Calculated properties

We ran r²SCAN+rVV10 on orthorhombic SiSe$_2$(010) on orthorhombic MoO$_3$(100) and found that its W$_{sep}$ is 0.14 J/m², its minimum distance across the interface d$_{min}$ is 3.14 Å and its interface dipole is -0.75 eV.
We ran r²SCAN+rVV10 on Pnma YF3(101) on P-3m1 La2O2S(0001) and found that its W$_{sep}$ is 1.35 J/m², its minimum distance across the interface d$_{min}$ is 2.19 Å and its interface dipole is 1.20 eV.
When IrSi(011) covered by Na(110) is calculated with r²SCAN+rVV10, the W$_{sep}$ is 1.60 J/m², the work of adhesion W$_{ad}$ (at most 2γ_metal) is 0.53 J/m², the contact angle θ is 0 degrees and the vertical distance across the interface is 1.72 Å.
When TiC(001) covered by Au(111) is calculated with r²SCAN+rVV10, the W$_{sep}$ is 1.83 J/m², the work of adhesion W$_{ad}$ (at most 2γ_metal) is 1.83 J/m², the contact angle θ is 60 degrees and the vertical distance across the interface is 2.28 Å.
When Ta$_3$N$_5$(011) covered by Zn(0001) is calculated with r²SCAN+rVV10 (remark: this method failed its lab check), the W$_{sep}$ is 0.97 J/m² and the work of adhesion W$_{ad}$ (at most 2γ_metal) is 0.97 J/m².
We ran r²SCAN+rVV10 on hexagonal Er(0001) on hexagonal BeO(0001)A (remark: this method failed a lab check: work of separation) and found that its W$_{sep}$ is 2.31 J/m².
When cubic FeNi$_3$(100) on tetragonal Hf$_3$Si$_2$(100) is calculated with r²SCAN+rVV10, the W$_{sep}$ is 4.55 J/m², the minimum distance across the interface d$_{min}$ is 2.27 Å and the work function difference (film minus the substrate) is 0.58 eV.
We ran r²SCAN+rVV10 on cubic RuAl(100) on cubic SnTe(100) (remark: this method failed a lab check: work of separation) and found that its W$_{sep}$ is 3.38 J/m².
When hexagonal Pt$_2$B(0001) on hexagonal Ta$_5$N$_6$(0001) is calculated with r²SCAN+rVV10, the W$_{sep}$ is 3.39 J/m², the minimum distance across the interface d$_{min}$ is 2.79 Å and the work function difference (film minus the substrate) is 1.40 eV.
When cubic LaSb(100) on rhombohedral Ti$_5$Al$_2$C$_3$(0001) is calculated with r²SCAN+rVV10, the W$_{sep}$ is 2.26 J/m², the minimum distance across the interface d$_{min}$ is 2.73 Å and the work function difference (film minus the substrate) is -1.08 eV.
When orthorhombic Sc$_2$S$_3$(001) on tetragonal CuBSe$_2$(101) is calculated with r²SCAN+rVV10, the W$_{sep}$ is 0.68 J/m², the minimum distance across the interface d$_{min}$ is 2.17 Å and the interface dipole is -0.18 eV.
We ran r²SCAN+rVV10 on Ta-terminated tungsten carbide-structured TaN(10−12) covered by W(110) and found that its W$_{sep}$ is 4.82 J/m², its work of adhesion W$_{ad}$ (at most 2γ_metal) is 4.82 J/m², its contact angle θ is 77 degrees and its vertical distance across the interface is 2.10 Å.
We ran r²SCAN+rVV10 on AlF$_3$(11−20) covered by CuPd(110) (remark: this method failed a lab check: a work of adhesion's change between two substrates) and found that its W$_{sep}$ is 0.32 J/m², its work of adhesion W$_{ad}$ (at most 2γ_metal) is 0.32 J/m² and its contact angle θ is 147 degrees.
When tetragonal YSi$_2$(001) on cubic PrMg$_2$(100) is calculated with r²SCAN+rVV10, the W$_{sep}$ is 2.14 J/m², the minimum distance across the interface d$_{min}$ is 2.71 Å and the work function difference (film minus the substrate) is 1.61 eV.
When tetragonal HfGeO$_4$(001) on trigonal Pr$_2$O$_2$Se(0001) is calculated with r²SCAN+rVV10, the W$_{sep}$ is 0.74 J/m², the minimum distance across the interface d$_{min}$ is 2.01 Å and the interface dipole is 0.78 eV.
We ran r²SCAN+rVV10 on Fm-3m YN(100) on Fm-3m MgO(100) and found that its W$_{sep}$ is 0.52 J/m², its minimum distance across the interface d$_{min}$ is 2.54 Å and its interface dipole is 0.17 eV.
When Fm-3m Rh(100) on Pnma LaRhO3(100) is calculated with r²SCAN+rVV10 (remark: this method failed a lab check: work of separation), the W$_{sep}$ is 2.79 J/m².
We ran r²SCAN+rVV10 on rhombohedral CaSnF$_6$(01-12) on orthorhombic Zn$_2$SnO$_4$(101) [spinel (111)] and found that its W$_{sep}$ is 0.78 J/m², its minimum distance across the interface d$_{min}$ is 2.02 Å and its interface dipole is 1.91 eV.
We ran r²SCAN+rVV10 on cubic NdHg(111) on trigonal ZrS$_2$(0001) (remark: this method failed a lab check: work of separation) and found that its W$_{sep}$ is 1.75 J/m².
When cubic Nb$_3$Au(110) on rhombohedral ZnTiO$_3$(10-14) is calculated with r²SCAN+rVV10 (remark: this method failed a lab check: work of separation), the W$_{sep}$ is 3.10 J/m².
When MoC(10−11) covered by Pd(001) is calculated with r²SCAN+rVV10, the W$_{sep}$ is 4.50 J/m², the work of adhesion W$_{ad}$ (at most 2γ_metal) is 4.20 J/m², the contact angle θ is 0 degrees and the vertical distance across the interface is 2.01 Å.
When tetragonal Zr$_3$Si(100) on tetragonal BaTiO$_3$(100) is calculated with r²SCAN+rVV10 (remark: this method failed a lab check: work of separation), the W$_{sep}$ is 2.93 J/m².
When hexagonal La(0001) on cubic LaSn$_3$(111) is calculated with r²SCAN+rVV10, the W$_{sep}$ is 1.77 J/m², the minimum distance across the interface d$_{min}$ is 3.18 Å and the work function difference (film minus the substrate) is -0.36 eV.
We ran r²SCAN+rVV10 on I-42d CdSnP2(110) on I-42d ZnGeAs2(110) and found that its W$_{sep}$ is 1.71 J/m², its closest atomic contact across the interface is 2.32 Å and its interface dipole is -0.06 eV.